According to r²SCAN+SOC, Ir3NaB [P6/mmm] has a ΔH_f of -0.02 eV/atom.
According to r²SCAN+SOC, V2NbTa2N5 [P3m1] has a ΔH_f of -1.28 eV/atom.
According to DFT-PBEsol, SnNiP [F-43m] has a ΔH_f of -0.11 eV/atom.
According to revTPSS, LaCaBa10 [I4/mmm] (remark: doubtful: it includes the strain energy of another functional's geometry) has a ΔH_f of 0.06 eV/atom.
At the DFT-HSE06 level, Cd2ZnGe3As6 [C2] shows a ΔH_f of -0.12 eV/atom.
According to DFT-PBEsol, GaTi2C [R3m] has a ΔH_f of -0.81 eV/atom.
At the DFT-PBEsol level, ZrIrSi [Pnma] shows a ΔH_f of -1.18 eV/atom.
According to DFT-PBEsol, B4PBiSb2 [R3m] has a ΔH_f of 0.41 eV/atom.